Simulation summary

| formula | case | method | remark | C_Q (e²qQ/h) of ¹⁷O [MHz] |
|---|---|---|---|---|
| amorphous phase of In-Ga-Zn-O with 1:2:1 cation stoichiometry | O atom (bonded to 1 In, 1 Ga and 1 Zn; 2.91 Å from the defect) at an O vacancy holding two H (charge +2; as one H on metal and a hydroxyl; the missing O was bonded to 1 Ga and 3 Zn; nearest metals Zn at 1.8 Å, Zn at 1.9 Å, Zn at 2.1 Å, Ga at 2.4 Å and In at 3.4 Å) | HSE06 on r²SCAN geometries | such values missed their lab check; a learned potential made the glass | 5.16 |